Calculated properties

We ran r2SCAN+rVV10 on Cs3Rb3SrI8 (R-3m) and found that its Rb quadrupolar coupling constant C_Q (absolute value) is 4.50 MHz, its highest Rb NQR frequency is 2.35 MHz, its V_zz(Sr) is 0.29 ×10²¹ V/m², its asymmetry parameter η of the Sr EFG tensor is 0.00, its Sr quadrupolar coupling constant C_Q (absolute value) is 2.17 MHz and its highest Sr NQR frequency is 0.361 MHz. We ran r²SCAN on Mg4In3Al (P4/mmm) and found that its partial DOS of In 5s states at E_F per eV and In atom is 0.12, its partial DOS of In 5p states at E_F per eV and In atom is 0.41 and its partial DOS of Al 3p states at E_F per eV and Al atom is 0.43. We ran r2SCAN+U on MgV2O2(BO3) (Pbam) and found that its Pugh ratio (K/G) is 1.94, its longitudinal sound velocity v_L is 8.49 km/s, its shear-wave speed c_s is 4.69 km/s, its v_m is 5.23 km/s, its Debye characteristic temperature is 730 K and its minimum lattice thermal conductivity is 2.2 W/m·K. When K2CeCu2Se4 (C2/m) is calculated with HSE, the calculated band gap E_g is 1.09 eV.